Sr3CaO4 (Pm-3m, cubic) / WC (remark: doubtful: it includes the strain energy of another functional's geometry) / energy of mixing from SrO and CaO in the Fm-3m structure: 34.57 meV/atom